Compound, Theory, Distance to the nearest Cl atom (at its lowest site) [Å], Height above the clean surface's outermost atom (at its lowest site) [Å], Bader charge (at its lowest site) [e], Magnitude of its Hirshfeld spin moment (at its lowest site) [μB]
single Zn adatom on Cl-terminated Si(111) (one Cl per surface Si atom), r2SCAN+rVV10, 3.75, 3.04, 0.03, 0.00